DFT results

At the PBEsol+D3(BJ) level, Ba2 Ge1 O6 Sn1 [No. 123] (1 + 1 superlattice) shows a theoretical band gap of 0.0 eV.